Relaxed structures from a DFT study of CH2CH2OH adsorbed on Mo(110) precovered with 10.7 O per nm²

They can include metastable forms and reference structures, such as a clean host or a free molecule. Learned potentials proposed many of the starting structures, and made any amorphous part.

A slab (C2H5Mo64O13), relaxed in rev-vdW-DF2 with the first 32 atoms held:
84
Lattice="10.9074 0 0 -3.6358 10.2836 0 0 0 22.5" pbc="T T F"
Mo 0 0 6
Mo 2.727 0 6
Mo 5.454 0 6
Mo 8.181 0 6
Mo -0.909 2.571 6
Mo 1.818 2.571 6
Mo 4.545 2.571 6
Mo 7.272 2.571 6
Mo -1.818 5.142 6
Mo 0.909 5.142 6
Mo 3.636 5.142 6
Mo 6.363 5.142 6
Mo -2.727 7.713 6
Mo 0 7.713 6
Mo 2.727 7.713 6
Mo 5.454 7.713 6
Mo 0.909 1.285 8.226
Mo 3.636 1.285 8.226
Mo 6.363 1.285 8.226
Mo 9.089 1.285 8.226
Mo 0 3.856 8.226
Mo 2.727 3.856 8.226
Mo 5.454 3.856 8.226
Mo 8.181 3.856 8.226
Mo -0.909 6.427 8.226
Mo 1.818 6.427 8.226
Mo 4.545 6.427 8.226
Mo 7.272 6.427 8.226
Mo -1.818 8.998 8.226
Mo 0.909 8.998 8.226
Mo 3.636 8.998 8.226
Mo 6.363 8.998 8.226
Mo 5.46 0.024 10.441
Mo 1.812 2.558 10.42
Mo 7.293 10.213 10.44
Mo 10.018 2.509 10.462
Mo 4.53 2.595 10.488
Mo 7.26 2.575 10.489
Mo -1.782 5.082 10.479
Mo 0.956 5.108 10.469
Mo 6.364 5.131 10.503
Mo 3.628 5.17 10.476
Mo -2.669 7.655 10.479
Mo 0.062 7.664 10.454
Mo 2.73 7.732 10.458
Mo 5.467 7.702 10.464
Mo -0.858 10.265 10.48
Mo 4.542 10.28 10.468
Mo 0.945 0.907 12.64
Mo 3.57 1.432 12.615
Mo -1.615 8.703 12.642
Mo 3.722 9.11 12.637
Mo 9.169 1.178 12.721
Mo 6.379 1.408 12.732
Mo 0.124 3.479 12.689
Mo 8.285 3.733 12.744
Mo 2.795 4.013 12.713
Mo -0.742 6.021 12.693
Mo 7.415 6.333 12.734
Mo 4.587 6.535 12.73
Mo 1.857 6.672 12.728
Mo 6.487 8.873 12.716
Mo 1.041 9.2 12.714
Mo 5.43 3.979 12.796
O 1.861 2.368 13.674
O 0.969 5.071 13.705
O 0.019 7.725 13.695
O 10.503 0.206 13.92
O 7.664 0.386 13.899
O 4.863 0.527 13.893
O 9.602 2.781 13.94
O 8.715 5.367 13.938
O 5.955 5.637 13.924
O 7.876 7.985 13.884
O 4.995 8.174 13.908
O 6.779 3.017 13.95
O 3.239 6.463 14.612
C 3.798 4.043 14.8
H 4.863 3.869 15.046
H 3.582 7.272 15.059
H 3.266 3.165 15.194
C 3.318 5.274 15.534
H 2.298 5.143 15.917
H 3.993 5.597 16.338

A slab (C2H5Mo64O13), relaxed in rev-vdW-DF2 with the first 32 atoms held:
84
Lattice="10.9074 0 0 -3.6358 10.2836 0 0 0 22.5" pbc="T T F"
Mo 0 0 6
Mo 2.727 0 6
Mo 5.454 0 6
Mo 8.181 0 6
Mo -0.909 2.571 6
Mo 1.818 2.571 6
Mo 4.545 2.571 6
Mo 7.272 2.571 6
Mo -1.818 5.142 6
Mo 0.909 5.142 6
Mo 3.636 5.142 6
Mo 6.363 5.142 6
Mo -2.727 7.713 6
Mo 0 7.713 6
Mo 2.727 7.713 6
Mo 5.454 7.713 6
Mo 0.909 1.285 8.226
Mo 3.636 1.285 8.226
Mo 6.363 1.285 8.226
Mo 9.089 1.285 8.226
Mo 0 3.856 8.226
Mo 2.727 3.856 8.226
Mo 5.454 3.856 8.226
Mo 8.181 3.856 8.226
Mo -0.909 6.427 8.226
Mo 1.818 6.427 8.226
Mo 4.545 6.427 8.226
Mo 7.272 6.427 8.226
Mo -1.818 8.998 8.226
Mo 0.909 8.998 8.226
Mo 3.636 8.998 8.226
Mo 6.363 8.998 8.226
Mo 3.666 5.117 10.445
Mo 2.742 7.704 10.443
Mo -3.618 10.262 10.443
Mo -0.913 10.257 10.425
Mo 1.842 10.279 10.446
Mo 8.181 0.003 10.465
Mo 1.857 2.535 10.515
Mo 4.564 2.541 10.477
Mo -0.894 2.554 10.462
Mo 7.287 2.552 10.493
Mo -1.787 5.129 10.48
Mo 0.957 5.114 10.473
Mo 6.388 5.127 10.467
Mo -2.708 7.689 10.464
Mo 0.027 7.699 10.484
Mo 5.465 7.71 10.489
Mo 4.635 6.436 12.646
Mo 0.941 8.903 12.636
Mo 3.762 1.075 12.697
Mo 0.986 1.208 12.67
Mo 9.229 1.192 12.699
Mo 0.121 3.777 12.724
Mo 2.86 3.836 12.743
Mo 8.32 3.826 12.724
Mo 5.542 3.889 12.696
Mo -0.808 6.335 12.728
Mo 1.994 6.284 12.692
Mo 7.39 6.375 12.727
Mo -1.818 8.933 12.723
Mo 6.404 8.945 12.662
Mo 3.633 9.018 12.733
Mo 6.352 1.296 12.759
O 2.249 7.974 13.847
O 4.99 8.049 13.85
O 2.241 0.281 13.9
O 7.773 0.354 13.88
O 1.514 2.816 13.861
O 9.639 2.83 13.887
O 6.886 2.963 13.871
O 0.567 5.404 13.891
O 5.89 5.519 13.906
O 8.681 5.455 13.933
O -0.43 8.009 13.861
O 7.687 8.056 13.91
O 4.181 3.583 14.569
C 4.789 1.176 14.755
H 5.865 1.082 14.999
H 4.393 4.402 15.073
H 4.325 0.265 15.165
C 4.212 2.373 15.473
H 3.166 2.209 15.765
H 4.814 2.695 16.335

A slab (C2H5Mo64O13), relaxed in rev-vdW-DF2 with the first 32 atoms held:
84
Lattice="10.9074 0 0 -3.6358 10.2836 0 0 0 22.5" pbc="T T F"
Mo 0 0 6
Mo 2.727 0 6
Mo 5.454 0 6
Mo 8.181 0 6
Mo -0.909 2.571 6
Mo 1.818 2.571 6
Mo 4.545 2.571 6
Mo 7.272 2.571 6
Mo -1.818 5.142 6
Mo 0.909 5.142 6
Mo 3.636 5.142 6
Mo 6.363 5.142 6
Mo -2.727 7.713 6
Mo 0 7.713 6
Mo 2.727 7.713 6
Mo 5.454 7.713 6
Mo 0.909 1.285 8.226
Mo 3.636 1.285 8.226
Mo 6.363 1.285 8.226
Mo 9.089 1.285 8.226
Mo 0 3.856 8.226
Mo 2.727 3.856 8.226
Mo 5.454 3.856 8.226
Mo 8.181 3.856 8.226
Mo -0.909 6.427 8.226
Mo 1.818 6.427 8.226
Mo 4.545 6.427 8.226
Mo 7.272 6.427 8.226
Mo -1.818 8.998 8.226
Mo 0.909 8.998 8.226
Mo 3.636 8.998 8.226
Mo 6.363 8.998 8.226
Mo 5.465 0.006 10.446
Mo 3.665 5.136 10.44
Mo 2.741 7.716 10.447
Mo -0.906 10.27 10.43
Mo 7.269 10.256 10.445
Mo -0.872 2.538 10.485
Mo 1.856 2.546 10.46
Mo 4.548 2.558 10.476
Mo 7.277 2.56 10.498
Mo -1.764 5.113 10.495
Mo 0.969 5.11 10.481
Mo 6.396 5.135 10.46
Mo -2.698 7.686 10.471
Mo 0.045 7.699 10.493
Mo 5.459 7.709 10.472
Mo 4.534 10.282 10.482
Mo 3.656 1.23 12.627
Mo 4.656 6.477 12.636
Mo -1.79 8.845 12.63
Mo 0.952 1.022 12.694
Mo 9.161 1.211 12.713
Mo 0.19 3.684 12.732
Mo 8.339 3.797 12.737
Mo 2.913 3.932 12.721
Mo 5.555 3.93 12.69
Mo -0.772 6.235 12.741
Mo 2.008 6.358 12.705
Mo 7.405 6.373 12.733
Mo 6.41 8.911 12.71
Mo 0.887 8.972 12.657
Mo 3.624 9.038 12.745
Mo 6.319 1.314 12.756
O 1.897 2.472 13.732
O -0.454 7.978 13.834
O 10.476 0.265 13.921
O 7.682 0.39 13.907
O 9.668 2.851 13.903
O 6.864 2.98 13.883
O 0.649 5.32 13.885
O 8.704 5.428 13.943
O 5.918 5.555 13.908
O 2.218 8.018 13.857
O 4.946 8.05 13.892
O 7.758 8.017 13.9
O 4.22 3.701 14.572
C 4.637 1.234 14.72
H 5.651 0.878 14.989
H 4.542 4.514 15.029
H 3.971 0.425 15.072
C 4.336 2.501 15.486
H 3.37 2.454 16.004
H 5.138 2.777 16.183

A slab (C2H5Mo64O13), relaxed in rev-vdW-DF2 with the first 32 atoms held:
84
Lattice="10.9074 0 0 -3.6358 10.2836 0 0 0 22.5" pbc="T T F"
Mo 0 0 6
Mo 2.727 0 6
Mo 5.454 0 6
Mo 8.181 0 6
Mo -0.909 2.571 6
Mo 1.818 2.571 6
Mo 4.545 2.571 6
Mo 7.272 2.571 6
Mo -1.818 5.142 6
Mo 0.909 5.142 6
Mo 3.636 5.142 6
Mo 6.363 5.142 6
Mo -2.727 7.713 6
Mo 0 7.713 6
Mo 2.727 7.713 6
Mo 5.454 7.713 6
Mo 0.909 1.285 8.226
Mo 3.636 1.285 8.226
Mo 6.363 1.285 8.226
Mo 9.089 1.285 8.226
Mo 0 3.856 8.226
Mo 2.727 3.856 8.226
Mo 5.454 3.856 8.226
Mo 8.181 3.856 8.226
Mo -0.909 6.427 8.226
Mo 1.818 6.427 8.226
Mo 4.545 6.427 8.226
Mo 7.272 6.427 8.226
Mo -1.818 8.998 8.226
Mo 0.909 8.998 8.226
Mo 3.636 8.998 8.226
Mo 6.363 8.998 8.226
Mo 1.82 2.554 10.408
Mo -3.618 10.263 10.44
Mo 1.84 10.267 10.448
Mo -0.875 2.539 10.451
Mo 4.567 2.558 10.451
Mo 7.284 2.564 10.475
Mo -1.79 5.111 10.476
Mo 0.952 5.102 10.51
Mo 3.659 5.121 10.473
Mo 6.383 5.126 10.489
Mo -2.699 7.7 10.475
Mo 0.051 7.676 10.484
Mo 2.738 7.699 10.491
Mo 5.468 7.7 10.473
Mo -0.893 10.268 10.45
Mo 4.554 10.281 10.485
Mo 3.664 1.218 12.538
Mo 9.146 1.198 12.649
Mo -1.769 8.883 12.642
Mo 0.932 1.192 12.711
Mo 6.39 1.302 12.727
Mo 2.868 3.721 12.684
Mo 8.346 3.747 12.72
Mo 0.116 3.771 12.668
Mo 5.49 3.865 12.738
Mo -0.774 6.32 12.721
Mo 4.669 6.42 12.718
Mo 7.414 6.364 12.715
Mo 6.43 8.92 12.716
Mo 0.922 8.986 12.739
Mo 3.699 8.972 12.711
Mo 2 6.396 12.815
O 10.469 0.309 13.891
O 4.88 0.409 13.86
O 7.729 0.37 13.873
O 1.418 2.792 13.869
O 6.901 2.927 13.88
O 0.558 5.363 13.89
O 8.729 5.388 13.889
O 6.005 5.506 13.895
O -0.464 8.017 13.88
O 5.017 8.043 13.92
O 7.766 8.018 13.891
O 2.246 8.092 13.95
O 3.332 5.991 14.595
C 3.959 3.614 14.712
H 5.037 3.52 14.944
H 3.511 2.684 15.094
H 3.227 6.832 15.108
C 3.392 4.789 15.478
H 2.358 4.604 15.804
H 4.019 5.096 16.327

A slab (C2H5Mo64O13), relaxed in rev-vdW-DF2 with the first 32 atoms held:
84
Lattice="10.9074 0 0 -3.6358 10.2836 0 0 0 22.5" pbc="T T F"
Mo 0 0 6
Mo 2.727 0 6
Mo 5.454 0 6
Mo 8.181 0 6
Mo -0.909 2.571 6
Mo 1.818 2.571 6
Mo 4.545 2.571 6
Mo 7.272 2.571 6
Mo -1.818 5.142 6
Mo 0.909 5.142 6
Mo 3.636 5.142 6
Mo 6.363 5.142 6
Mo -2.727 7.713 6
Mo 0 7.713 6
Mo 2.727 7.713 6
Mo 5.454 7.713 6
Mo 0.909 1.285 8.226
Mo 3.636 1.285 8.226
Mo 6.363 1.285 8.226
Mo 9.089 1.285 8.226
Mo 0 3.856 8.226
Mo 2.727 3.856 8.226
Mo 5.454 3.856 8.226
Mo 8.181 3.856 8.226
Mo -0.909 6.427 8.226
Mo 1.818 6.427 8.226
Mo 4.545 6.427 8.226
Mo 7.272 6.427 8.226
Mo -1.818 8.998 8.226
Mo 0.909 8.998 8.226
Mo 3.636 8.998 8.226
Mo 6.363 8.998 8.226
Mo -1.762 5.071 10.44
Mo 3.647 5.147 10.425
Mo 8.191 7.636 10.438
Mo 2.74 7.748 10.416
Mo 5.422 0.03 10.521
Mo 8.164 0.014 10.474
Mo -0.868 2.512 10.477
Mo 1.855 2.548 10.478
Mo 4.53 2.596 10.471
Mo 7.267 2.566 10.519
Mo 0.966 5.117 10.453
Mo 6.37 5.137 10.454
Mo 0.033 7.694 10.521
Mo 5.466 7.708 10.465
Mo 7.286 10.229 10.459
Mo -0.897 10.256 10.462
Mo 4.622 6.547 12.626
Mo 2.079 6.62 12.624
Mo 1.006 0.958 12.665
Mo 9.164 1.144 12.731
Mo 3.672 1.512 12.736
Mo 0.088 3.559 12.724
Mo 8.287 3.778 12.673
Mo 5.46 3.978 12.722
Mo 2.743 4.13 12.719
Mo -0.715 6.145 12.658
Mo 7.443 6.262 12.711
Mo -1.831 8.628 12.65
Mo 6.416 8.908 12.718
Mo 3.656 9.107 12.691
Mo 6.291 1.389 12.793
Mo 0.697 9.233 12.896
O 1.784 2.572 13.708
O 0.889 5.212 13.681
O -0.962 10.226 13.684
O -0.47 7.729 13.839
O 2.132 8.266 13.829
O 10.489 0.223 13.93
O 7.638 0.438 13.938
O 9.559 2.825 13.915
O 6.857 3.092 13.88
O 5.938 5.605 13.882
O 7.702 7.867 13.914
O 4.929 8.09 13.884
O 4.116 3.936 14.617
C 4.676 1.528 14.831
H 5.75 1.399 15.06
H 4.429 4.752 15.072
H 4.177 0.647 15.265
C 4.165 2.757 15.549
H 3.134 2.621 15.899
H 4.812 3.084 16.375

A slab (Mo64O12), relaxed in rev-vdW-DF2 with the first 32 atoms held:
76
Lattice="10.9074 0 0 -3.6358 10.2836 0 0 0 22.5" pbc="T T F"
Mo 0 0 6
Mo 2.727 0 6
Mo 5.454 0 6
Mo 8.181 0 6
Mo -0.909 2.571 6
Mo 1.818 2.571 6
Mo 4.545 2.571 6
Mo 7.272 2.571 6
Mo -1.818 5.142 6
Mo 0.909 5.142 6
Mo 3.636 5.142 6
Mo 6.363 5.142 6
Mo -2.727 7.713 6
Mo 0 7.713 6
Mo 2.727 7.713 6
Mo 5.454 7.713 6
Mo 0.909 1.285 8.226
Mo 3.636 1.285 8.226
Mo 6.363 1.285 8.226
Mo 9.089 1.285 8.226
Mo 0 3.856 8.226
Mo 2.727 3.856 8.226
Mo 5.454 3.856 8.226
Mo 8.181 3.856 8.226
Mo -0.909 6.427 8.226
Mo 1.818 6.427 8.226
Mo 4.545 6.427 8.226
Mo 7.272 6.427 8.226
Mo -1.818 8.998 8.226
Mo 0.909 8.998 8.226
Mo 3.636 8.998 8.226
Mo 6.363 8.998 8.226
Mo 4.574 2.543 10.438
Mo 3.663 5.123 10.434
Mo 1.846 10.265 10.436
Mo 7.292 2.54 10.499
Mo -0.89 2.554 10.468
Mo 1.841 2.56 10.494
Mo -1.794 5.121 10.488
Mo 0.942 5.128 10.469
Mo 6.388 5.114 10.492
Mo -2.702 7.697 10.479
Mo 0.027 7.701 10.496
Mo 2.744 7.704 10.453
Mo 5.466 7.707 10.498
Mo -3.613 10.267 10.451
Mo -0.884 10.276 10.464
Mo 4.558 10.276 10.462
Mo 3.764 1.121 12.645
Mo 0.99 1.21 12.674
Mo 9.232 1.201 12.714
Mo 6.376 1.325 12.697
Mo 0.097 3.784 12.726
Mo 2.865 3.779 12.655
Mo 8.313 3.835 12.736
Mo 5.491 3.888 12.684
Mo -0.816 6.338 12.733
Mo 1.983 6.294 12.691
Mo 4.616 6.421 12.665
Mo 7.379 6.372 12.735
Mo -1.82 8.934 12.746
Mo 0.949 8.925 12.658
Mo 6.404 8.946 12.676
Mo 3.625 9.02 12.742
O 1.552 2.825 13.821
O 2.343 0.307 13.86
O 7.744 0.372 13.86
O 9.629 2.822 13.899
O 6.814 2.928 13.857
O 0.566 5.397 13.879
O 5.879 5.484 13.888
O 8.672 5.46 13.938
O -0.423 8.006 13.862
O 2.256 7.975 13.85
O 4.994 8.048 13.852
O 7.684 8.06 13.926
